HSE06 hybrid DFT run on (110)-oriented MnFePtNi₃ surface in P4mm, 7.4 Å thick (remark: doubtful: it includes the strain energy of another functional's geometry) finished: specific surface energy = 1.7 J/m²
HSE03 run on (110)-oriented MgZnS₂ surface in Pmn2₁, 10.1 Å thick (remark: doubtful: it includes the strain energy of another functional's geometry) finished: specific surface energy = 0.5 J/m²
SevenNet-l3i5 (machine-learned potential) run on (001)-oriented BaAsF surface in Cmcm, 8.7 Å thick finished: specific surface energy = 0.3 J/m²
r2SCAN meta-GGA run on (001)-oriented Au₂Ag₃ surface in Immm, 7.2 Å thick finished: specific surface energy = 1.0 J/m²